Computed values

Within DD-PBE0 on HSE06 geometries, Mn on the La site (MnLa) in hexagonal La2O3 (charge 0, spin 2, about C1 symmetry, nucleus: La with 7 O at 2.36 to 2.75 Å, 4.03 Å from the atom with the most spin, mean of 2 alike) (remark: hardly checked against measurements for such a metal; the isotropic part lacks core polarization) is found to have a ¹³⁹La Fermi contact hyperfine coupling of 2.61 MHz and an anisotropic HF constant b of ¹³⁹La (defined by A∥ = a + 2b) of 0.44 MHz.